* MgGa2O4 (magnesium gallate) (space group Cm): r2SCAN density of states effective mass for electrons 0.30 m0, CB effective density of states at 300 K 4.1e+18 per cm³, E_CB2 − E_CB1 0.61 eV, m_h 6.2 m0, effective hole mass for density of states calculations 10 m0, N_V (300 K) 8.1e+20 per cm³
* C9H20Br4ClN (space group I-4): r2SCAN+rVV10 density of states effective mass for electrons 1.0 m0, CB effective density of states at 300 K 2.6e+19 per cm³, E_CB2 − E_CB1 2.19 eV, m_h 3.1 m0, effective hole mass for density of states calculations 8.4 m0, N_V (300 K) 6.1e+20 per cm³
* zinc nickel iron oxide (ZnNiFe4O8) (space group R3m): r2SCAN+U density of states effective mass for electrons 1.4 m0, CB effective density of states at 300 K 4.3e+19 per cm³, energy separation to the next conduction band of the same spin 0.00 eV, energy of the opposite-spin conduction band minimum above the CBM 1.44 eV, m_h 3.8 m0, effective hole mass for density of states calculations 8.6 m0
* InGaCl4 (space group Pnma): r2SCAN+rVV10 density of states effective mass for electrons 1.9 m0, CB effective density of states at 300 K 6.4e+19 per cm³, E_CB2 − E_CB1 0.00 eV, m_h 2.4 m0, effective hole mass for density of states calculations 4.6 m0, N_V (300 K) 2.5e+20 per cm³
* MnGa2S4 (space group Pm): r2SCAN density of states effective mass for electrons 0.78 m0, CB effective density of states at 300 K 1.7e+19 per cm³, energy separation to the next conduction band of the same spin 0.14 eV, m_h 1.1 m0, effective hole mass for density of states calculations 2.4 m0, N_V (300 K) 9.2e+19 per cm³
* Li2CaNpBr8 (space group P-1): r2SCAN+rVV10 density of states effective mass for electrons 8.8 m0, CB effective density of states at 300 K 6.6e+20 per cm³, energy separation to the next conduction band of the same spin 0.00 eV, energy of the opposite-spin conduction band minimum above the CBM 0.64 eV, m_h 12 m0, effective hole mass for density of states calculations 6.5 m0
* HgCdS2 (space group P3m1): r2SCAN+rVV10 density of states effective mass for electrons 0.078 m0, CB effective density of states at 300 K 5.5e+17 per cm³, E_CB2 − E_CB1 1.85 eV, m_h 0.96 m0, effective hole mass for density of states calculations 1.5 m0, N_V (300 K) 4.7e+19 per cm³
* francium manganese fluoride (Fr2MnF5) (space group P4/mmm): r2SCAN+U density of states effective mass for electrons 8.5 m0, CB effective density of states at 300 K 6.2e+20 per cm³, energy separation to the next conduction band of the same spin 1.92 eV, m_h 3.1 m0, effective hole mass for density of states calculations 8.1 m0, N_V (300 K) 5.8e+20 per cm³